According to transition-state theory on rev-vdW-DF2//r2SCAN+rVV10 (no better than guessing on published processes), the initial uptake of MoCl5 after the inhibitor butylphosphonic acid (100 Pa; a full layer wherever it stays) on bare TiN(100) vs. amorphous SiO2 (4.1 OH nm⁻²) (gas-phase precursor at a pressure of 10 Pa) (remark: this method missed its lab check on sticking probabilities; first steps on ideal surfaces, not a film's selectivity; one patch of a glass that a learned potential made; the slab has a lower form; this approach missed its lab check on selectivity; uptake on SiO2 is rough; uptake on TiN(100) is rough) has a lg of the uptake rate on TiN(100) relative to that on SiO2, at 250 °C of -53.0, a lg of the uptake rate on TiN(100) relative to that on SiO2, at 400 °C of -41.6 and a lg of the uptake rate on TiN(100) relative to that on SiO2, at 550 °C of -34.3.